With r²SCAN, we obtain for Li₂Ga₂S₂TeSe in P1, no. 1 a volume of 23 Å³ per atom.
Calculations on the Gaᵢ⁰ defect in GaBP₂ in Pmc2₁, no. 26 (32-atom cell, from the pure elements) with PET-OMat-S+D3(BJ) (machine-learned potential) yield a formation energy of 3.3 eV.
Calculations on the Co_Al defect in MgAl₂O₄ in Cmcm, no. 63 (1 in 20) with PBEsol+DMFT yield a largest lasting moment of a d shell in the paramagnet of 3.692 μB and a largest instantaneous moment of a d shell of 3.725 μB.
Calculations on the (001) GeO₂ surface in C2/m, no. 12 (10.6 Å film) with MACE-MPA-0 (machine-learned potential) yield a surface energy of 0.6 J/m².